First-principles data

Calculations on interstitial-type H defect near the boundary of non-crystalline La₂O₃ on non-crystalline HfO₂ (site in a-La₂O₃ at 0.7 Å from interface no. 1, bound to 1 O in the +1 state and to 1 Hf plus 2 La in the -1 state) with hybrid DFT (HSE06) (remark: one site in one model; a metastable level; not converged with the cell's size; this method missed its lab check; includes rebonding) yield an optical (vertical) transition level ε_opt(0→-1) with respect to the valence band maximum of amorphous La₂O₃ of 3.63 eV, a relaxation energy after the vertical transition from charge 0 to -1 of 2.55 eV, an optical (vertical) transition level ε_opt(-1→0) with respect to the valence band maximum of amorphous La₂O₃ of -0.12 eV, a relaxation energy after the vertical transition from charge -1 to 0 of 1.20 eV and a mass-weighted distortion ΔQ (0/-1) of 12.8 amu^½ Å.
Calculations on O vacancy in the vicinity of the a-SiO₂/a-La₂O₃ interface (z = 1.6 Å into a-SiO₂ (z = 0 at interface 1), bonding neighbors: 2 Si) with hybrid DFT (HSE06) (remark: one site in one model; a metastable level; the defect moves or rebonds away from this site; a nearby site is lower; a lower state of another sort isn't counted; not converged with the cell's size; this method missed its lab check; includes rebonding) yield an optical (vertical) transition level ε_opt(+1→+2) with respect to the valence band maximum of amorphous La₂O₃ of 0.26 eV and a mass-weighted distortion ΔQ (+2/+1) of 27.7 amu^½ Å.